Crystal & Space group & Theory & Remark & Electron effective mass m* [mₑ] \\
\hline
trigonal Cs$_3$H$_2$F & P-3m1 & WC & - & 0.53 \\
orthorhombic SnSi$_5$C$_6$ & C222 & LDA & - & 0.32 \\
monoclinic Bi$_2$P$_2$Te$_4$I$_3$Br & Cm & rVV10 & doubtful & 0.29 \\
tetragonal MgCaTe$_2$ & P4/mmm & r²SCAN-L & - & 0.23 \\
tetragonal Mg$_2$GeSiP$_4$ & I-4 & AK13 & - & 0.78 \\
Zn4SSeTe2 & I-42m, no. 121 & r²SCAN & - & 0.14 \\
monoclinic Mg$_4$ZnS$_2$TeSe$_2$ & Cm & r²SCAN+D4 & - & 0.22 \\
monoclinic Ga$_2$I$_3$Br & C2 & rVV10 & - & 0.26 \\
rhombohedral BeMg$_3$S$_2$Te$_2$ & R3m & r²SCAN & - & 0.27 \\
rhombohedral Pb$_5$SSe$_2$Te$_2$ & R3m & r²SCAN & doubtful & 0.18 \\
orthorhombic Ba$_2$PbSrO$_4$ & Cmmm & LDA (VWN) & - & 0.56 \\
tetragonal InSb$_2$O$_4$Br & P4/mmm & PBEsol & - & 0.24 \\
monoclinic Ca$_2$La$_2$CuAgP$_4$ & Cm & r²SCAN+rVV10 & doubtful & 0.59 \\
CaMgRb2I6 & Pm & LDA & - & 0.35 \\
monoclinic Ba$_2$LaAsO$_6$ & C2/m & SG4 & doubtful & 0.58 \\
monoclinic Cs$_2$TeBr$_4$I$_2$ & C2/m & v2-sregTM & doubtful & 0.39 \\